DFT results

* oxygen vacancy in low-density amorphous InGaZnO4 (5.24 g/cm³), 168-atom sample no. 1: HSE06 + transition-state theory with r2SCAN prefactors (remark: a learned potential made the glass; not checked against measurements; corrected for the glass's own relaxation) log D (base 10, D in cm²/s) for the +2 charge state at 100 °C -19.9, log D (base 10, D in cm²/s) for the +2 charge state at 200 °C -16.1, log D (base 10, D in cm²/s) for the +2 charge state at 300 °C -13.7, log D (base 10, D in cm²/s) for the +2 charge state at 400 °C -12.0